We ran rev-vdW-DF2//r2SCAN+rVV10 on the reaction O-[C5H5N]* + MoO2Cl2 → O-MoOCl2(O[C5H5N])* at a full inhibitor layer of pyridine (bound by pyridine → C5H4N* + H*; 2.0 per nm²), less one molecule per cell, on amorphous MoO$_{3}$ with an OH density of 4.1 nm⁻², as a model of native Mo oxide (1.46 nm² supercell) (remark: not checked against measurements; a lower path may exist; a structure isn't fully relaxed; from a constrained structure, not a true saddle; its electronic state is in doubt; one patch of a glass that a learned potential made) and found that its transition-state energy (relative to the separated reactants) is 1.44 eV and its activation barrier (from the adsorbed state) is 2.44 eV. We ran transition-state theory on rev-vdW-DF2//r2SCAN+rVV10 on (ethylcyclopentadienyl)(pyrrolyl)ruthenium adsorbed on a full inhibitor layer of (dimethylamino)trimethylsilane (bound by SiMe3(NMe2) + H* → SiC3H9* + C2H7N; 2.8 per nm²), less one molecule per cell, on amorphous SiO2 with 4.1 OH per nm² (1.45 nm² cell) (remark: not checked against measurements; one patch of a glass that a learned potential made; the slab has a lower form; with estimated vibrations) and found that its Arrhenius activation energy of molecular desorption (250 °C) is 0.52 eV, its log10 of the rate constant of molecular desorption in s⁻¹ (150 °C) is 11.7 and its log10 of the rate constant of molecular desorption in s⁻¹ (250 °C) is 12.9. We ran transition-state theory on r2SCAN+rVV10 on the reaction O-H* + HfCp(NMe2)3 → O-Hf(C5H5)(NMe2)2* + HNMe2 (HfCp(NMe2)3 = (cyclopentadienyl)tris(dimethylamido)hafnium) at a full inhibitor layer of 1,2,4-triazole (bound by triazole + OH* → C2H2N3* + H2O; 4.2 per nm²), less one molecule per cell, on amorphous HfO$_{2}$ with 6.7×10¹⁴ OH/cm² (10 Pa gas pressure, 1.19 nm² cell) (remark: not checked against measurements; a surface atom is drawn up, over an unknown barrier; from a constrained structure, not a true saddle; one patch of a glass that a learned potential made; the top may be a constrained point on the way into the layer; with estimated vibrations) and found that its Arrhenius activation energy of the reaction from the adsorbed state (250 °C) is 1.29 eV, its log10 of the prefactor of the reaction from the adsorbed state in s⁻¹ (250 °C) is 9.2, its log10 of the rate constant of the reaction from the adsorbed state in s⁻¹ (250 °C) is -3.2, its log10 of the reverse rate constant in s⁻¹ (250 °C) is 2.4 and its log10 of the reaction probability per collision (250 °C) is -13.7. We ran transition-state theory on r2SCAN+rVV10 on HfI4 adsorbed on a full inhibitor layer of butylphosphonic acid (bound by BuPO3H2 → PC4H10O3* + ½ H2; 5.4 per nm²) on bare Cu(111) surface (10 Pa gas pressure, 1.48 nm² cell) (remark: not checked against measurements; with estimated vibrations) and found that its log10 of the equilibrium fractional coverage by the intact molecule, ignoring reactions (250 °C) is -11.3. We ran rev-vdW-DF2//r2SCAN+rVV10 on the reaction Ru(dmbd)(CO)3 → Ru(dmbd)(CO)2* + CO (Ru(dmbd)(CO)3 = tricarbonyl(2,3-dimethylbutadiene)ruthenium) on amorphous InGaZnO$_{4}$ with 6.9×10¹⁴ OH/cm² (1.16 nm² supercell) (remark: r2SCAN+rVV10 missed its lab check on barriers; one patch of a glass that a learned potential made; the slab has a lower form) and found that its activation barrier (from the adsorbed state) is 1.44 eV and its transition-state energy (relative to the separated reactants) is 0.71 eV. When bis(acetylacetonato)dioxomolybdenum adsorbed on a full inhibitor layer of acetic acid (bound by AcOH → C2H3O2* + ½ H2; 7.4 per nm²), less one molecule per cell, on bare W(110) surface (1.48 nm² supercell) is calculated with rev-vdW-DF2//r2SCAN+rVV10 (remark: not checked against measurements), the molecular adsorption energy (negative if bound) is -0.63 eV. We ran r2SCAN+rVV10 on MoCl5 adsorbed on a full inhibitor layer of 3-hexyne (bound by hexyne + H* → C6H11*; 2.8 per nm²), less one molecule per cell, on wurtzite CoO(0001) with 5.7 bridging OH per nm² (a model of cobalt's native oxide) (1.40 nm² cell) (remark: not checked against measurements; includes a rearrangement of the surface) and found that its molecular adsorption energy (negative if bound) is -3.13 eV. We ran transition-state theory on r2SCAN+rVV10 on the reaction Ru(tmm)(CO)3 → C7H5O3Ru* + H* (by C-H scission; Ru(tmm)(CO)3 = tricarbonyl(trimethylenemethane)ruthenium) at a full inhibitor layer of 1,3-diisopropylimidazol-2-ylidene (bound by IiPr → C9H15N2* + ½ H2; 1.9 per nm²) on bare Ru(0001) surface (10 Pa gas pressure, 1.57 nm² cell) (remark: not checked against measurements; the inhibitors move aside, over an unknown barrier; with estimated vibrations) and found that its Arrhenius activation energy of the reaction from the adsorbed state (250 °C) is 0.76 eV, its log10 of the prefactor of the reaction from the adsorbed state in s⁻¹ (250 °C) is 12.5, its log10 of the rate constant of the reaction from the adsorbed state in s⁻¹ (250 °C) is 5.2, its log10 of the reverse rate constant in s⁻¹ (250 °C) is 6.2 and its log10 of the reaction probability per collision (250 °C) is -8.8. When bis(cyclopentadienyl)ruthenium adsorbed on F/NH-terminated amorphous Si$_{3}$N$_{4}$ (4.3 F nm⁻², 4.3 NH nm⁻²) (10 Pa gas pressure, 1.16 nm² cell) is calculated with transition-state theory on HSE06-D3(BJ)//r2SCAN+rVV10 (remark: not checked against measurements; one patch of a glass that a learned potential made; the slab has a lower form), the log10 of the equilibrium fractional coverage by the intact molecule, ignoring reactions (250 °C) is -5.9. We ran transition-state theory on optB88-vdW//r2SCAN+rVV10 on the reaction Ru(PhEt)(Et-chd) → Ru(PhEt)* + Et-chd (Ru(PhEt)(Et-chd) = (1-ethyl-1,4-cyclohexadiene)(ethylbenzene)ruthenium) on bare noncrystalline Al$_{2}$O$_{3}$ (10 Pa gas pressure, 1.11 nm² cell) (remark: r2SCAN+rVV10 missed its lab check on sticking probabilities; a higher saddle may lie on the way; a lower path may exist; crowded by its periodic images; includes a rearrangement of the surface; one patch of a glass that a learned potential made; the saddle may be that of another motion) and found that its Arrhenius activation energy of the reaction from the adsorbed state (250 °C) is 1.79 eV and its log10 of the rate constant of the reaction from the adsorbed state in s⁻¹ (250 °C) is -1.5. We ran rev-vdW-DF2//r2SCAN+rVV10 on the reaction O-H* + MoOCl4 → O-MoCl4(OH)* on rutile SnO$_{2}$(110) bearing 4.7 on-top (terminal) OH and 4.7 bridging OH per square nanometre (1.29 nm² supercell) (remark: not checked against measurements; other bonds change too; sensitive to the slab's thickness) and found that its reaction energy (from the separated reactants to the adsorbed products) is -0.22 eV. We ran optB88-vdW//r2SCAN+rVV10 on the reaction [C2H4S2]H* + Ru(EtCp)2 → [C2H4S2]Ru(EtCp)* + EtCpH (Ru(EtCp)2 = bis(ethylcyclopentadienyl)ruthenium) at a full inhibitor layer of 1,2-ethanedithiol (bound by ethanedithiol → C2H5S2* + ½ H2; 3.4 per nm²) on clean (100) surface of TiN (1.78 nm² supercell) (remark: not checked against measurements; other bonds change too; the reference layer relaxed to a lower form) and found that its reaction energy (from the separated reactants to the adsorbed products) is 0.27 eV and its reaction energy (from the separated reactants to the separated products) is 0.19 eV.